According to G₀W₀@r2SCAN, before the exciton, Al$_{2}$MgGeN$_{4}$ (I$\bar{4}$2m, No. 121) has a computed band gap by G0W0, before the exciton of 5.37 eV.
According to G₀W₀@r2SCAN, before the exciton, ScGaO3 (P63cm) has a computed band gap by G0W0, before the exciton of 5.52 eV.
According to G₀W₀@r2SCAN, before the exciton, O3-ScNaO$_{2}$ (R$\bar{3}$m, No. 166) has a computed band gap by G0W0, before the exciton of 6.91 eV.
According to G₀W₀@r2SCAN, before the exciton, CaTi2SnO6 (Amm2) has a computed band gap by G0W0, before the exciton of 3.57 eV.
At the G₀W₀@r2SCAN, before the exciton level, MoSc$_{2}$O$_{6}$ (P321, No. 150) shows a computed band gap by G0W0, before the exciton of 3.83 eV.
According to G₀W₀@r2SCAN, before the exciton, pyrite-type zinc diselenide has a computed band gap by G0W0, before the exciton of 1.73 eV.
At the G₀W₀@r2SCAN, before the exciton level, TaAuSr$_{2}$O$_{6}$ (P2$_{1}$/m, No. 11) shows a computed band gap by G0W0, before the exciton of 2.67 eV.
According to G₀W₀@r2SCAN, before the exciton, orthorhombic lithium thiogallate has a computed band gap by G0W0, before the exciton of 4.90 eV.
At the G₀W₀@r2SCAN, before the exciton level, Mg2AuTaO6 (P21/m) shows a computed band gap by G0W0, before the exciton of 2.82 eV.
At the G₀W₀@r2SCAN, before the exciton level, Li2ZrN2 (P-3m1) shows a computed band gap by G0W0, before the exciton of 2.93 eV.
At the G₀W₀@r2SCAN, before the exciton level, DyHCl2 (P63/mmc) (remark: 4f levels left out) shows a computed band gap by G0W0, before the exciton of 6.60 eV.
According to G₀W₀@r2SCAN, before the exciton, SiPN3 (Cc) has a computed band gap by G0W0, before the exciton of 6.71 eV.
According to G₀W₀@r2SCAN, before the exciton, rock-salt NaCl (Fm-3m) has a computed band gap by G0W0, before the exciton of 8.53 eV.
According to G₀W₀@r2SCAN, before the exciton, Al$_{2}$InN$_{3}$ (Cmc2$_{1}$, No. 36) has a computed band gap by G0W0, before the exciton of 3.91 eV.
According to G₀W₀@r2SCAN, before the exciton, CdTa2O6 (Pbcn) has a computed band gap by G0W0, before the exciton of 4.63 eV.
At the G₀W₀@r2SCAN, before the exciton level, indium titanate (In$_{2}$TiO$_{5}$) (Pnma, No. 62) shows a computed band gap by G0W0, before the exciton of 3.87 eV.
At the G₀W₀@r2SCAN, before the exciton level, InLa$_{3}$O$_{6}$ (Cmc2$_{1}$, No. 36) shows a computed band gap by G0W0, before the exciton of 4.68 eV.
At the G₀W₀@r2SCAN, before the exciton level, Bi$_{3}$AsTe$_{6}$ (R3m, No. 160) shows a computed band gap by G0W0, before the exciton of 0.52 eV.
At the G₀W₀@r2SCAN, before the exciton level, HgAg$_{2}$GeTe$_{4}$ (I$\bar{4}$, No. 82) shows a computed band gap by G0W0, before the exciton of 0.41 eV.
At the G₀W₀@r2SCAN, before the exciton level, PdRb$_{2}$O$_{2}$ (Immm, No. 71) shows a computed band gap by G0W0, before the exciton of 3.32 eV.
At the G₀W₀@r2SCAN, before the exciton level, monoclinic indium tantalate shows a computed band gap by G0W0, before the exciton of 5.78 eV.
At the G₀W₀@r2SCAN, before the exciton level, In$_{2}$Te$_{2}$Se (Cc, No. 9) shows a computed band gap by G0W0, before the exciton of 1.91 eV.
At the G₀W₀@r2SCAN, before the exciton level, CdAg$_{2}$GeTe$_{4}$ (I$\bar{4}$, No. 82) shows a computed band gap by G0W0, before the exciton of 0.78 eV.
At the G₀W₀@r2SCAN, before the exciton level, LiNbO3-type ZnSnO3 (R3c) shows a computed band gap by G0W0, before the exciton of 3.57 eV.